| Formula | Space group | Theory | Refractive index at long wavelengths | Electronic permittivity | Refractive index at 589 nm | Birefringence at long wavelengths | Birefringence at 589 nm | Abbe number |
|---|---|---|---|---|---|---|---|---|
| Rb2LiCaBr5 | Cmc21 | r2SCAN+rVV10 shifted to the HSE06 gap | 1.70 | 2.88 | 1.72 | 0.015 | 0.016 | 38 |